With PBE, we obtain for the (112̄0) facet of BaGeF₆ in R3̄m (3.7 Å slab) a theoretical bandgap of 5.84 eV.
With HSE06, we obtain for Sc₄O₃Se₃ in R32 a theoretical bandgap of 1.50 eV.
With PBE, we obtain for a 2D form of MnP₂SnS₆ a theoretical bandgap of 0.94 eV.
With LDA, we obtain for the (10-10) surface of dhcp Al in P63/mmc (9.9 Å film) a theoretical bandgap of 0.00 eV. Measurements on bulk Al (Fm-3m) find a band gap of 0 eV (a metal, no gap).
With r2SCAN+rVV10, we obtain for the (110) surface of BN in F-43m (3.8 Å film) a theoretical bandgap of 1.05 eV. Measurements on bulk BN (cubic, F-43m) find a band gap of 6.4 eV.
Calculations on the (100) facet of Zr₂Co₂In in P4/mbm (3.5 Å slab) with PBEsol yield a theoretical bandgap of 0.00 eV.
Calculations on β-Si3N4 in P63/m with PBE0@PBE yield a theoretical bandgap of 6.39 eV. Measurements on Si3N4 (amorphous) find a band gap of 5.0 eV (approximate value).
With PBEsol, we obtain for the (100) facet of TiAl in P4/nmm (9.8 Å slab) a theoretical bandgap of 0.00 eV. Experimentally, bulk TiAl (phase not stated) has a band gap of 0 eV (metallic, no gap).